DFT results

* TaNb3N4O4 (P1): PBEsol ΔE_mix vs. P21/c TaNO and P21/c NbNO 0.215 meV atom⁻¹
* Ta3NbN4O4 (P1): AM05 (remark: doubtful: it includes the strain energy of another functional's geometry) ΔE_mix vs. P21/c TaNO and P21/c NbNO -0.205 meV atom⁻¹